{"formula": "a-InGaZnO4 (cooling rate 270 K/ps)", "case": "Ga atom (neighbours O at 1.83, 1.84, 1.84 and 1.88 Å; nearest metal Ga at 2.77 Å; 2.72 Å from the defect) at an O vacancy holding one H (charge 0; as H on metal; the missing O was bonded to 2 In and 2 Zn; nearest metals Zn at 1.7 Å, Zn at 1.8 Å, Ga at 2.7 Å, In at 2.7 Å and Ga at 3.3 Å)", "xc": "LAK on r2SCAN geometries", "remark": "a learned potential made the glass; it may ionize in a larger cell; this form is never the stable one in HSE06", "s-channel spin population in the atom's projector augmented-wave sphere [electrons]": 0.005, "atomic p spin population (PAW sphere) [electrons]": 0.004, "d-projected spin population within the atomic PAW sphere [electrons]": 0.001}
{"formula": "amorphous In-Zn-O with In:Zn = 1:1", "case": "defect-free", "xc": "LAK on r2SCAN geometries", "remark": "such values missed their lab check, which had only other elements; a learned potential made the glass", "mean ¹¹⁵In NQCC magnitude (C_Q, average of 7 quenched configurations) [MHz]": 197, "smallest site-averaged ¹¹⁵In C_Q magnitude among 7 quenched models [MHz]": 177, "average magnitude of the ¹¹⁵In quadrupole coupling constant C_Q, highest of 7 melt-quenched structures [MHz]": 204, "1σ inter-sample scatter of the mean ¹¹⁵In NQCC magnitude, C_Q, over 7 quenched models [MHz]": 10}
{"formula": "Cl-doped 2H-WS2 (P63/mmc) with 2.08% of S sites substituted (7.7×10²⁰ cm⁻³)", "case": "bulk layered crystal, periodic array of neutral dopants, at the undoped r2SCAN+rVV10 lattice, site symmetry 3m, no spin-orbit coupling", "xc": "LAK on r2SCAN+rVV10 geometries", "remark": "not checked against measurements; another form is close in energy, and other methods may prefer it; its carriers are neither clearly free nor bound", "Cl contribution to the conduction band minimum [%]": 1.5, "minority-minus-majority spin splitting of the conduction band minimum (CBM) [eV]": 0.052}
{"formula": "purple plague", "sg": "Fm-3m, #225", "case": "substitutional rhenium impurity at the aluminum site", "xc": "optB86b-vdW on r2SCAN geometries", "remark": "not checked against measurements; a moment differs between the k-meshes", "Re impurity formation energy, referenced to bulk Re and bulk Al [eV]": 3.40}